DFT results

harmonic transition-state theory on r²SCAN+rVV10//rev-vdW-DF2 run on decomposition of surface-bound CH3OH to surface-bound CH3O and H on Mo(110) with 12.5 coadsorbed CO per nm², 1.12 nm² cell (remark: the same calculation in rev-vdW-DF2 missed its lab check on clean surfaces' barriers) finished: log10(kf/s⁻¹) at 200 °C = 8.3, log10(kf/s⁻¹) at 300 °C = 9.1, log10(kf/s⁻¹) at 400 °C = 9.6, log10 of the reverse rate constant in s⁻¹ at 300 °C, per site at unit coverages = -2.3